Calculated properties

α-cristobalite SiO2(101) with 4.9 single silanols per nm², N atom (in C9H24HfN3; bonded to 2 C and Hf; one of 3 alike) of the adsorbed product of the step O-H* + Hf(NEtMe)4 → O-Hf(NEtMe)3* + HNEtMe, coverage 0.61 per nm² | r2SCAN ΔSCF on r2SCAN+rVV10 geometries (remark: not checked against measurements; the product may have lower forms) | N 1s core-level shift relative to N bonded to 2 C and one Hf in gas-phase Hf(NEtMe)4 0.17 eV | N 1s core-level shift in the initial-state approximation, referenced to N bonded to 2 C and one Hf in the free Hf(NEtMe)4 molecule 0.60 eV | final-state component of ΔBE(N 1s) vs. N bound to 2 C and Hf in Hf(NEtMe)4(g) -0.43 eV